Crystal, Space group, Functional, Remark, Result
LuWB₄, "Pbam, No. 55", r2SCAN, -, energy of formation -0.64 eV per atom
CaMg₂Bi₂, "P-3m1, No. 164", r2SCAN+rVV10, -, net moment 0.00 μB per atom
TlBa₂Sr₂V₃O₁₂, "R-3m, No. 166", r2SCAN, -, net moment 0.00 μB per atom
Ag₃Au₂In, "R32, No. 155", r2SCAN, -, resistivity at 300 K of a square wire 8 nm wide in r2SCAN 20.3 μΩ cm
Mg₃As₂I₁₂ (0 1 1), "P2/m, No. 10", r2SCAN, -, surface energy 0.07 J/m²
YbMg₂Nb₆O₁₁, "P-3m1, No. 164", r2SCAN, -, bulk modulus 191 GPa
In₃AsS₃ (2 0 -1), "Cm, No. 8", r2SCAN+rVV10, may be polar, surface energy 0.60 J/m²
HfTi₃Ir₄GeSb₃, "P-42m, No. 111", r2SCAN, -, shear modulus 57 GPa; Young's modulus 153 GPa
Bi₃Rh₃O₁₁ (10-10), "P-3m1, No. 164", r2SCAN, perhaps lowered by a distortion, surface energy 0.88 J/m²
BaPd₅ (10-10), "P6/mmm, No. 191", r2SCAN, -, work function 2.80 eV
tetragonal spinel Cu₂GeO₄, -, Boltzmann equation in r2SCAN+U, without scattering by spins, ratio of the best direction's lattice thermal conductivity to the worst's at 300 K by the Boltzmann equation in r2SCAN+U 3.88; lattice thermal conductivity in its worst direction at 300 K by the Boltzmann equation in r2SCAN+U 6.62 W/(m K); mean lattice thermal conductivity in r2SCAN+U at 300 K 19.3 W/(m K)
Li₄NbO₄, "P2/c, No. 13", r2SCAN, -, density 3.23 g/cm³; energy above competing phases 99 meV/atom; cohesive energy 4.99 eV/atom; states at Fermi level 0.19 per eV per atom